Calculated properties

rhombohedral In$_2$PAs (space group R3m), +2% equibiaxial strain in (0001)
functional: PET-OMat-S (machine-learned potential)
volume: 28.8 Å³/atom